First-principles data

At the PBEsol with a finer k-mesh on r2SCAN+rVV10 geometries level, a shorted capacitor of polar (Pca21) Hf0.5Zr0.5O2 (111) between Rh(111) electrodes (6 cation planes thick, ordered alloy, fcc Rh strained to fit the film, abrupt single-domain model, polarization counted from cubic fluorite, with 1/2 F added for each outermost cation at its top interface, polarized away from the top interface) (remark: not checked against measurements; includes any change in the interface's reconstruction) shows an energy change from the stoichiometric interface (relative to F2 at 0 K, uncorrected) of -2.85 eV per F added.